{"formula": "NiSn", "sg": "P63/mmc", "xc": "BEEF-vdW", "remark": "without LO-TO splitting", "highest zone-center phonon frequency [cm⁻¹]": 238}
{"formula": "1T-HfSe₂", "case": "(0001)-plane biaxial strain: -2.4%", "xc": "r2SCAN+D3(BJ)", "remark": "without LO-TO splitting", "highest zone-center phonon frequency [cm⁻¹]": 234}
{"formula": "tetragonal Fe₃Co₄Ga", "sg": "P4/mmm", "xc": "DFT (PBEsol)", "remark": "without LO-TO splitting", "highest zone-center phonon frequency [cm⁻¹]": 306}
{"formula": "hexagonal HgScAu₂Si₂", "sg": "P6̄m2", "case": "under biaxial strain of +4.5% in the (0001) plane, other dimensions fixed", "xc": "DFT (PBEsol)", "remark": "without LO-TO splitting", "highest zone-center phonon frequency [cm⁻¹]": 266}
{"formula": "B2 RhAl", "sg": "Pm3̄m", "xc": "rVV10", "remark": "without LO-TO splitting", "highest zone-center phonon frequency [cm⁻¹]": 276}
{"formula": "tetragonal BaCuAl₆", "sg": "P4/mmm", "xc": "DFT (PBEsol)", "remark": "without LO-TO splitting", "highest zone-center phonon frequency [cm⁻¹]": 388}
{"formula": "tetragonal InAl₂NP₂", "sg": "I4̄m2", "case": "strained +2.25% in shear between [100] and [001]", "xc": "DFT (r2SCAN)", "remark": "without LO-TO splitting", "highest zone-center phonon frequency [cm⁻¹]": 498}
{"formula": "tetragonal YZnSn₂", "sg": "P4/nmm", "case": "(001)-plane biaxial strain: +1%", "xc": "DFT (r2SCAN)", "remark": "without LO-TO splitting", "highest zone-center phonon frequency [cm⁻¹]": 176}